Crystal; Space group; Theory; Remark; Energy of formation [eV per atom]
hexagonal Zr12Al5InN6; P-62m; GGA-PBEsol; -; -1.2
tetragonal Sc5Zn4Al; P4/mmm; LDA; -; -0.4
orthorhombic BaIr2Ga5; Immm; r²SCAN; -; -0.6
Nb2MoO8; Cmm2; GGA-PBEsol; -; -2.5
orthorhombic Mg3CoO4; Cmmm; r²SCAN; doubtful: the run may have ended in a false, metastable or unconverged electronic or spin state; -2.5
cubic Mn6RuPd; Pm-3; r²SCAN; "not the ground state; doubtful"; 0.1
rhombohedral Mg2Sc3GaO8; R-3m; r²SCAN; -; -3.3
LiMgFeO3; Imm2; LDA; doubtful: it includes the strain energy of another functional's geometry; -2.3
rhombohedral Ga7P2As2Sb3; R3m; vdW-DF; doubtful: it includes the strain energy of another functional's geometry; -0.2
tetragonal PrNiSi; P4/nmm; PET-OMat-S (machine-learned potential); -; -0.7
monoclinic InSnBi; Cm; RPA@r2SCAN; doubtful: it includes the strain energy of another functional's geometry; 0.1
Sb2RuFeO6; Cm; BLYP; doubtful: it includes the strain energy of another functional's geometry; -1.0